Simulation summary

r2SCAN predicts that Ni3CuZn4 (I4/mmm) has an elastic constant (C11) of 221 GPa, an elastic constant (C12) of 117 GPa, an elastic constant (C13) of 143 GPa, an elastic constant (C33) of 191 GPa, an elastic constant (C44) of 106 GPa and an elastic constant (C66) of 87.8 GPa.
r2SCAN gives CoMo5Nb6 (Immm) an elastic constant (C44) of 66.4 GPa, an elastic constant (C55) of 123 GPa and an elastic constant (C66) of 67.0 GPa.
r2SCAN predicts that GeIrSe (P21/c) has an elastic constant (C44) of 84.9 GPa, an elastic constant (C55) of 78.8 GPa, an elastic constant (C66) of 102 GPa, an elastic constant (C15) of 7.1 GPa, an elastic constant (C25) of -18.1 GPa and an elastic constant (C35) of -22.0 GPa.
r2SCAN gives IrY4Si3 (Pmm2) an elastic constant (C11) of 148 GPa, an elastic constant (C12) of 77.7 GPa, an elastic constant (C13) of 66.5 GPa, an elastic constant (C22) of 145 GPa, an elastic constant (C23) of 57.8 GPa and an elastic constant (C33) of 160 GPa.
r2SCAN gives Ga2AuPt (C2/m) an elastic constant (C44) of 41.4 GPa, an elastic constant (C55) of 42.6 GPa, an elastic constant (C66) of 4.8 GPa, an elastic constant (C15) of -3.7 GPa, an elastic constant (C25) of 3.8 GPa and an elastic constant (C35) of 0.2 GPa.
r2SCAN predicts that IrRu2V (P1) has an elastic constant (C44) of 158 GPa, an elastic constant (C55) of 152 GPa, an elastic constant (C66) of 191 GPa, an elastic constant (C14) of 2.1 GPa, an elastic constant (C15) of 15.4 GPa and an elastic constant (C16) of -25.0 GPa.
r2SCAN predicts that MnSrOSe (P21/m) has an elastic constant (C46) of 1.5 GPa.
r2SCAN predicts that GaCoSc2Se (P4/nmm) has an elastic constant (C11) of 153 GPa, an elastic constant (C12) of 52.4 GPa, an elastic constant (C13) of 47.7 GPa, an elastic constant (C33) of 193 GPa, an elastic constant (C44) of 44.5 GPa and an elastic constant (C66) of 86.3 GPa.
r2SCAN gives W5Ta6Ti (Immm) an elastic constant (C11) of 350 GPa, an elastic constant (C12) of 181 GPa, an elastic constant (C13) of 191 GPa, an elastic constant (C22) of 358 GPa, an elastic constant (C23) of 171 GPa and an elastic constant (C33) of 351 GPa.
r2SCAN predicts that Al4NiLaGe2 (R-3m) has an elastic constant (C11) of 177 GPa, an elastic constant (C12) of 48.8 GPa, an elastic constant (C13) of 46.8 GPa, an elastic constant (C33) of 172 GPa, an elastic constant (C44) of 55.0 GPa and an elastic constant (C14) of 14.3 GPa.
r²SCAN+rVV10 predicts that In2SnSe3 (P21/m) has an elastic constant (C46) of -1.6 GPa.
r2SCAN gives RuO2F (Pnna) an elastic constant (C11) of 211 GPa, an elastic constant (C12) of 24.1 GPa, an elastic constant (C13) of 71.4 GPa, an elastic constant (C22) of 42.2 GPa, an elastic constant (C23) of 27.1 GPa and an elastic constant (C33) of 109 GPa.